First-principles data

When one triplet O2 molecule in borophosphosilicate glass with three B and two P to 14 Si (modelled as Si28B6P4O75) (at one cell's bottleneck, in a ring of 7 Si, 1 B, 3 P and 11 O atoms, centred 2.42 Å from the nearest atom of the undisturbed glass, closest contact O to O 2.57 Å) is calculated with r2SCAN on r2SCAN+rVV10 geometries (remark: not checked against measurements; the glass is a bond-switching model; the search can miss sites where the gas takes an electron or reacts), the barrier to permeation (highest point of the easiest path through the glass, relative to the free gas) is 0.52 eV and the barrier to diffusion (highest point of the easiest path through the glass, relative to the lowest site) is 0.62 eV.

We ran rev-vdW-DF2 on the elementary step Ir(CH2CHCHCH2)* + O* → Ir(CH2CHCCH2)* + OH* on Ir(111) and found that its C-H distance in the transition state (breaking bond) is 1.49 Å, its H-O distance in the transition state (forming bond) is 1.18 Å, its magnitude of the transition state's imaginary frequency (rigid slab) is 1370 cm-1, its net Bader charge on the adsorbate in the transition state is -0.54 e and its zero-point correction to the forward barrier is -0.20 eV.

When an Al substitutional in silicon (charge -1, no free-carrier scattering, 1e20 defects/cm³) is calculated with PBEsol (partly with r2SCAN force constants) + T-matrix and Boltzmann transport (remark: the same calculation in r2SCAN missed its lab check on dopants that give free carriers), the reduction of the lattice thermal conductivity at 300 K is 18 % and the added thermal resistivity at 300 K is 1.6 m K/kW.

When gas-phase elimination of atomic chlorine from MoF3Cl2⁺ yielding MoF3Cl⁺ is calculated with ωB97M-V//ωB97X-D3(BJ) (remark: not checked against measurements), the dissociation energy at 0 K is 1.98 eV.

When the gas-phase dissociative ionization e⁻ + MoCl4(NEtMe) → MoCl3(NEtMe) + Cl⁺ + 2 e⁻ is calculated with B2GP-PLYP-D3(BJ)//ωB97X-D3(BJ) (remark: not checked against measurements), the thermochemical threshold energy at 0 K is 15.37 eV.

We ran HSE06 on r2SCAN geometries on an O atom (bonded to 2 In and 2 Zn at 1.95 to 2.13 Å) in a-InGaZnO (In:Ga:Zn = 3:1:1) (defect-free, quenched sample 1) (remark: such values missed their lab check; a learned potential made the glass; the sign means little, as η is near 1) and found that its quadrupole coupling C_Q of ¹⁷O is 3.17 MHz.

We ran r2SCAN meta-GGA on an O atom (bonded to 2 Ga and 2 Zn; 3.88 Å from the defect) at an O vacancy holding two H (charge 0; as two H on metals; the missing O was bonded to 3 In and 1 Ga; nearest metals Ga at 1.7 Å, In at 2.1 Å, In at 2.3 Å, In at 2.6 Å and Zn at 3.4 Å) in InGaZnO4 in the amorphous phase (remark: not checked against measurements; a learned potential made the glass; with the core hole its sign may differ) and found that its initial-state O 1s binding-energy shift (relative to its element's mean in the defect-free film) is -0.05 eV and its initial-state O 1s binding-energy shift (relative to the same atom without the defect) is 0.10 eV.

We ran scalar-relativistic ωB97M-V on an isolated neutral Y–Au atom pair (lowest electronic state found, classical scattering by the repulsive part of the potential, by centre-of-mass energy) (remark: not checked against measurements) and found that its momentum-transfer cross section (at 100 eV) is 5.16 Å², its momentum-transfer cross section (at 300 eV) is 3.39 Å², its momentum-transfer cross section (at 1000 eV) is 1.98 Å² and its momentum-transfer cross section (at 3000 eV) is 1.09 Å².